rev-vdW-DF2 gives the band of the antisymmetric Si-H stretch of SiH3 bonded to Ge (2 modes per cell) at the reacting site after the step SiH4(g) → SiH3* + H* (at the two atoms of one dimer (bare Si and bare Ge)) on Si (001) (2×1 phase, H-capped elsewhere) (lateral cell size 2.4 nm²) (remark: the product may have lower forms) an ω_harm (intensity-weighted mean) of 2148 1/cm.
r2SCAN+rVV10 predicts that the band of the O-H stretch of weakly hydrogen-bonded OH bonded to two Al (the lower in wavenumber of 2 such; one mode per cell) at the reacting site after the step O-H* + SiMe2(NMe2)2 → O-SiMe2(NMe2)* + HNMe2 on hydroxylated α-Al₂O₃(0001) with a bridging OH density of 15.3 nm⁻² (lateral cell size 1.4 nm²) (remark: such values missed their lab check in r2SCAN+rVV10; the product may have lower forms) has a harmonic vibrational wavenumber ν̃ of 3856 1/cm and a harmonic wavenumber after deuteration (H → D) of 2806 1/cm.
DFT (PBEsol) gives the band of the antisymmetric deformation of CH3 bonded to Si (24 modes per cell) on alpha-cristobalite SiO₂(101) with mixed OSiMe3/OH termination (2.4 and 2.4 groups/nm², respectively) (lateral cell size 1.6 nm²) (remark: such values missed their lab check in r2SCAN+rVV10; one of several forms of this termination) an ω_harm (intensity-weighted mean) of 1385 1/cm.
ωB97X-D3(BJ) predicts that gaseous CH2Br⁻ (singlet, anion of: bromomethyl radical) has a mode 1 harmonic frequency (6 modes sorted low to high) of 409 1/cm, a mode 2 harmonic frequency (6 modes sorted low to high) of 1021 1/cm, a mode 3 harmonic frequency (6 modes sorted low to high) of 1029 1/cm, a mode 4 harmonic frequency (6 modes sorted low to high) of 1396 1/cm, a mode 5 harmonic frequency (6 modes sorted low to high) of 2929 1/cm and a mode 6 harmonic frequency (6 modes sorted low to high) of 2994 1/cm.
PBEsol at r2SCAN's lattice predicts that a Si substitutional on Hf neighboring a Ba substitutional on Hf in monoclinic HfO₂ (charge -2, C1 symmetry, local vibrational mode: the 2nd highest of 2, mainly a stretch of O-Si) (remark: its lab check passed, but had no case like this) has an ω_harm of 846 1/cm.
ωB97X-D3(BJ) gives gaseous InF2I⁺ (doublet, cation of: difluoroiodoindium) a mode 1 harmonic frequency (6 modes sorted low to high) of 51 1/cm, a mode 2 harmonic frequency (6 modes sorted low to high) of 118 1/cm, a mode 3 harmonic frequency (6 modes sorted low to high) of 122 1/cm, a mode 4 harmonic frequency (6 modes sorted low to high) of 166 1/cm, a mode 5 harmonic frequency (6 modes sorted low to high) of 635 1/cm and a mode 6 harmonic frequency (6 modes sorted low to high) of 721 1/cm.
r2SCAN+rVV10 predicts that a gain peak (mostly the antisymmetric C-H stretch of CH3 bonded to C) in the infrared difference spectrum (after less before, reacting groups only, field normal to the surface, 20 cm-1 line width) of the step N-H* + Hf(NEtMe)4 → N-Hf(NEtMe)3* + HNEtMe on NH₂/NH-terminated β-Si₃N₄(0001) (6.0 NH₂ nm⁻², 6.0 NH nm⁻²) (lateral cell size 1.5 nm²) (remark: such values missed their lab check in r2SCAN+rVV10; the product may have lower forms) has a harmonic vibrational wavenumber ν̃ of 3095 1/cm.
DFT (PBEsol) predicts that the band of the antisymmetric deformation of CH3 bonded to N (mixed with the antisymmetric deformation of CH3 bonded to C; scissor of CH2 bonded to C and N; 6 modes per cell) at the reacting site after the step O-H* + Hf(NEtMe)4 → O-Hf(NEtMe)3* + HNEtMe on Ge(100)-(2×1), with one OH and one H on each dimer, and every OH on the same side of the row (1.3 nm² cell) (remark: the product may have lower forms) has an ω_harm (intensity-weighted mean) of 1414 1/cm.